First-principles data

The reaction [C2H5O]* + Hf(MeCp)2Me(OMe) → Me* + [C2H5O]Hf(MeCp)2(OMe) (Hf(MeCp)2Me(OMe) = methoxo(methyl)bis(methylcyclopentadienyl)hafnium) at a full inhibitor layer of ethanol (bound by EtOH → C2H5O* + ½ H2; 6.7 per nm²) on bare tungsten(110) (1.48 nm² slab cell, gas phase at 10 Pa) was studied in transition-state theory on rev-vdW-DF2//r²SCAN+rVV10 (remark: not checked against measurements; a higher saddle may lie on the way; an inhibitor lifts off the surface, over an unknown barrier; from a constrained structure, not a true saddle; includes a rearrangement of the surface; the top may be a constrained point on the way into the layer; with estimated vibrations), where its log10 k_fwd (k_fwd in s⁻¹, adsorbed reactant) at 250 °C equals -17.4.
NaCl-type Al0.67Sc0.33N with magnesium substituting for 8.33% of the cations and oxygen for 8.33% of the anions (cell and ions relaxed to zero stress, single Al28Sc16Mg4N44O4 SQS cell) was studied in r²SCAN+rVV10, where its average AIM (Bader) charge of Al equals 2.52 e, its average AIM (Bader) charge of Sc equals 1.90 e, its average AIM (Bader) charge of Mg equals 1.72 e, its average AIM (Bader) charge of O equals -1.64 e and its average AIM (Bader) charge of N equals -2.30 e.
Trimethylaluminium adsorbed on a full inhibitor layer of (dimethylamino)trimethylsilane (bound by SiMe3(NMe2) + H* → SiC3H9* + C2H7N; 2.7 per nm²), less one molecule per cell, on amorphous Al2O3 surface with an OH density of 7.2 nm⁻² (slab cell with a surface area of 1.11 nm²) was studied in transition-state theory on HSE06-D3(BJ)//r²SCAN+rVV10 (remark: not checked against measurements; one patch of a glass that a learned potential made; the slab has a lower form; with estimated vibrations), where its k_B T² d ln k_des/dT for molecular desorption at 250 °C equals 1.80 eV, its lg(k_des/s⁻¹), molecular desorption, T = 150 °C equals -2.5, its lg(k_des/s⁻¹), molecular desorption, T = 250 °C equals 1.6 and its lg(k_des/s⁻¹), molecular desorption, T = 350 °C equals 4.4.
SiH3CH3* -> SiH2CH3* + H* on RhSi(011) with the MnP structure, Si-terminated, in the b < a < c setting was studied in RPBE//rev-vdW-DF2 (remark: not checked against measurements), where its reaction energy with each species adsorbed separately equals -0.95 eV.
An O atom (bonded to 2 In and 1 Ga at 1.86 to 2.15 Å) in low-density amorphous InGaZnO4 (5.53 g/cm³) (defect-free, melt-quenched sample 3) was studied in r²SCAN with semicore states (remark: such values missed their lab check; a learned potential made the glass; the sign means little, as η is near 1), where its ¹⁷O quadrupole coupling C_Q (eQV_zz/h) equals 5.06 MHz.
Au–F bond cleavage on electron attachment to gas-phase AuF giving F⁻ and neutral Au was studied in r²SCAN-D4//ωB97X-D3(BJ) (remark: not checked against measurements), where its thermochemical threshold E_th(0 K) equals -0.13 eV.
a single Cu adatom on Co(0001) with Mn in a quarter of its top layer was studied in r²SCAN+rVV10 (remark: not checked against measurements; the added element's arrangement is assumed), where its minimum activation energy for surface diffusion by hopping equals 0.516 eV.
Within PBE0-D3(BJ)//ωB97X-D3(BJ), the gas-phase dissociative ionization e⁻ + SiMe2(nBu) → SiMe2⁺ + nBu + 2 e⁻ (remark: not checked against measurements) is found to have a thermochemical threshold E_th(0 K) of 10.23 eV.